{"formula": "Cd1 Mn3 S3 Se1", "sg": "P3m1, No. 156", "xc": "HSE06", "calculated smallest direct band-gap energy E_g,dir [eV]": 2.11}
{"formula": "Ag1 Al1 Be1 Mg1 Te4", "sg": "I-4, No. 82", "xc": "r²SCAN+rVV10", "calculated smallest direct band-gap energy E_g,dir [eV]": 2.36}
{"formula": "ScWB4", "sg": "Pbam", "xc": "HSE06", "calculated smallest direct band-gap energy E_g,dir [eV]": 0.57}
{"formula": "Ba2 Mg2 P4 Ti1", "sg": "P42/mcm, No. 132", "xc": "r²SCAN+rVV10", "calculated smallest direct band-gap energy E_g,dir [eV]": 0.95}
{"formula": "N1 O3 S4 Ta1 Zr3", "sg": "P21, No. 4", "xc": "HSE06", "calculated smallest direct band-gap energy E_g,dir [eV]": 3.37, "calculated band gap in the presence of spin-orbit coupling [eV]": 3.05}
{"formula": "Hf1 K1 N3 O1 Rb1 Ta1", "sg": "R3m, No. 160", "xc": "HSE06", "calculated smallest direct band-gap energy E_g,dir [eV]": 2.85}
{"formula": "N6 Nd1 Pr1 W2", "sg": "R3, No. 146", "xc": "r²SCANh", "remark": "4f levels left out", "calculated smallest direct band-gap energy E_g,dir [eV]": 2.46, "calculated band gap in the presence of spin-orbit coupling [eV]": 2.06}
{"formula": "Be3I4Br2", "sg": "Pna21", "xc": "HSE06+D3", "calculated smallest direct band-gap energy E_g,dir [eV]": 5.22, "ρ_calc [g/cm^3]": 4.21, "decomposition energy (negative if stable) [meV per atom]": 20}
{"formula": "Al1 As2 Ge2 Li1 Si5", "sg": "P3m1, No. 156", "xc": "HSE06", "calculated smallest direct band-gap energy E_g,dir [eV]": 0.30}
{"formula": "Hf1 Li1 Pt1 Tl1", "sg": "F-43m, No. 216", "xc": "HSE06", "calculated smallest direct band-gap energy E_g,dir [eV]": 2.24, "calculated band gap in the presence of spin-orbit coupling [eV]": 1.30}
{"formula": "Cd1 S1 Se2 Si1", "sg": "C2221, No. 20", "xc": "HSE06", "calculated smallest direct band-gap energy E_g,dir [eV]": 3.25}
{"formula": "gadolinium pyrogermanate", "sg": "P1, No. 1", "xc": "HSE06", "calculated smallest direct band-gap energy E_g,dir [eV]": 5.21, "calculated band gap in the presence of spin-orbit coupling [eV]": 5.21}